First-principles data

Task: estimate the LAK on r²SCAN geometries result for Sb-doped InGaZnO4 (R3m, 25% of Zn sites substituted, 3.1×10²¹ cm⁻³) (crystal with Ga and Zn in separate layers, ordered array of neutral dopants, lattice fixed at undoped r2SCAN, site symmetry 1, no SOC) (remark: not checked against measurements; the host is distorted throughout the cell; another form is close in energy, and other methods may prefer it; the valence band edge is ill-defined).
Answer: mean energy of the Sb p level in the conduction band above the valence band edge 4.50 eV, bottom of the Sb p level in the conduction band (above the valence band edge) 4.01 eV, maximum energy of the Sb p level in the conduction band, relative to the valence band maximum 4.92 eV, fractional occupation of the Sb p level in the CB 0.0 % and share on Sb of the Sb p level in the conduction band 41 %